Simulation summary

CdZn3SeS3 (space group Cm, monoclinic) was studied in r2SCAN, where its crystal density equals 4.64 g/cm3, its signed distance to the hull of all other phases (positive above) equals 31 meV/atom and its cohesive energy per atom equals 3.01 eV/atom.
Cu2ReBr6 (space group P21/c) was studied in r2SCAN+rVV10, where its crystal density equals 5.92 g/cm3, its signed distance to the hull of all other phases (positive above) equals 56 meV/atom and its cohesive energy per atom equals 3.16 eV/atom.
Within r2SCAN, Li32Hf16AsN31 (space group P3m1, trigonal) is found to have a crystal density of 7.34 g/cm3, a signed distance to the hull of all other phases (positive above) of 50 meV/atom and a cohesive energy per atom of 5.13 eV/atom.
Within r2SCAN, Ti5Nb4Pt6B18 (space group R-3m, rhombohedral) is found to have a crystal density of 9.70 g/cm3, a signed distance to the hull of all other phases (positive above) of 62 meV/atom and a cohesive energy per atom of 6.69 eV/atom.
Bi2HgO2SeS (space group Pmm2, orthorhombic) was studied in r2SCAN, where its crystal density equals 8.92 g/cm3, its signed distance to the hull of all other phases (positive above) equals 20 meV/atom and its cohesive energy per atom equals 3.11 eV/atom.
Ba2NdCu3O6 (space group P4/mmm) was studied in r2SCAN, where its crystal density equals 6.49 g/cm3, its signed distance to the hull of all other phases (positive above) equals -19 meV/atom and its electronic DOS g(EF) equals 0.12 per eV per atom.
K3NaO (space group Pm-3m) was studied in r2SCAN, where its crystal density equals 1.52 g/cm3, its signed distance to the hull of all other phases (positive above) equals 182 meV/atom and its cohesive energy per atom equals 1.87 eV/atom.
Within r2SCAN, LaNiGe3 (space group I4mm, tetragonal) is found to have a crystal density of 7.34 g/cm3, a signed distance to the hull of all other phases (positive above) of 12 meV/atom, a cohesive energy per atom of 4.68 eV/atom and an electronic DOS g(EF) of 0.22 per eV per atom.
Rb3B4C32 (space group P2/m) (no spin) was studied in r2SCAN, where its crystal density equals 1.99 g/cm3, its cohesive energy per atom equals 7.02 eV/atom and its electronic DOS g(EF) equals 0.073 per eV per atom.
Within r2SCAN, Cd3Sc2Ge3O12 (space group Ia-3d) is found to have a crystal density of 5.73 g/cm3, a signed distance to the hull of all other phases (positive above) of -22 meV/atom and a cohesive energy per atom of 5.08 eV/atom.
NiPt (space group I4_1/amd, tetragonal) was studied in r2SCAN, where its crystal density equals 16.03 g/cm3, its signed distance to the hull of all other phases (positive above) equals 39 meV/atom, its cohesive energy per atom equals 5.24 eV/atom and its electronic DOS g(EF) equals 1.05 per eV per atom.
Within r2SCAN, Li7Sr8Mg3Ga8Al14N31 (space group P1, triclinic) is found to have a crystal density of 4.26 g/cm3 and a cohesive energy per atom of 4.65 eV/atom.
Tl2HfO3 (space group Pnma, orthorhombic) was studied in r2SCAN, where its crystal density equals 8.06 g/cm3, its signed distance to the hull of all other phases (positive above) equals 52 meV/atom and its cohesive energy per atom equals 5.36 eV/atom.
Within HSE06, CsNd2CuSe4 (space group Cmcm, orthorhombic) is found to have a crystal density of 5.66 g/cm3 and a signed distance to the hull of all other phases (positive above) of -18 meV/atom.
Tl2HoInS4 (space group R-3m, rhombohedral) was studied in r2SCAN+rVV10, where its crystal density equals 6.90 g/cm3 and its signed distance to the hull of all other phases (positive above) equals 5 meV/atom.
KGaTe2 (space group I-42d, tetragonal) was studied in r2SCAN+rVV10, where its crystal density equals 4.30 g/cm3, its signed distance to the hull of all other phases (positive above) equals 51 meV/atom and its cohesive energy per atom equals 3.03 eV/atom.
Ba39TcBi16O16 (space group Fmm2) was studied in r2SCAN+rVV10, where its crystal density equals 6.21 g/cm3, its signed distance to the hull of all other phases (positive above) equals 91 meV/atom, its cohesive energy per atom equals 4.36 eV/atom and its electronic DOS g(EF) equals 0.00 per eV per atom.
Al4Ge3O12 (space group I222, orthorhombic) was studied in r2SCAN, where its crystal density equals 4.65 g/cm3, its signed distance to the hull of all other phases (positive above) equals 48 meV/atom and its cohesive energy per atom equals 5.73 eV/atom.
Within r2SCAN+rVV10, ordered In0.75Ga0.25Te (space group P31m, trigonal) is found to have a crystal density of 5.58 g/cm3 and a cohesive energy per atom of 3.04 eV/atom.
Within r2SCAN, BiMg2ScO6 (space group R3, rhombohedral) is found to have a crystal density of 5.70 g/cm3, a signed distance to the hull of all other phases (positive above) of 26 meV/atom and a cohesive energy per atom of 5.14 eV/atom.
Within PBEsol, FeB-type zirconium monosilicide is found to have a crystal density of 5.73 g/cm3 and an electronic DOS g(EF) of 0.25 per eV per atom. Experimentally, it has a density of 5.65 g/cm³ (FeB type, x-ray).
HfInB (space group C2/m) was studied in r2SCAN+rVV10, where its crystal density equals 10.50 g/cm3, its cohesive energy per atom equals 5.82 eV/atom and its electronic DOS g(EF) equals 0.429 per eV per atom.
Lu2Mg3O6 (space group R3m, rhombohedral) was studied in r2SCAN, where its crystal density equals 5.95 g/cm3, its signed distance to the hull of all other phases (positive above) equals 179 meV/atom and its cohesive energy per atom equals 6.00 eV/atom.
Within r2SCAN, NaTi3Ru3AlBi (space group I-4m2) is found to have a crystal density of 7.23 g/cm3, a signed distance to the hull of all other phases (positive above) of 43 meV/atom, a cohesive energy per atom of 5.11 eV/atom and an electronic DOS g(EF) of 0.42 per eV per atom.